Simulation summary

We ran RPBE on rescaled r²SCAN geometries on a free-standing [110] NW (diameter 0.96 nm) of Al<sub>3</sub>Zr (zirconium trialuminide) (I4/mmm) (Strukturbericht D0₂₃, 24 atoms per translational repeat, stoichiometry Al<sub>18</sub>Zr<sub>6</sub>) (remark: not checked against measurements) and found that its per-atom excess energy E<sub>exc</sub> vs. bulk (0 K) is 0.684 eV atom⁻¹ and its surface excess energy based on nominal area at 0 K is 1.50 J/m².
When the etch step *RuCl3 + *Cl → RuCl4(g) (the Ru is an adatom, and takes Cl from the terrace) on RuAl(110) surface carrying 4.0 Cl atoms per nm² on its terrace (1.00 nm² surface cell) is calculated with r²SCAN+rVV10 (remark: r2SCAN+rVV10's magnetism here may be an artefact), the ΔZPE of the barrier is -0.01 eV.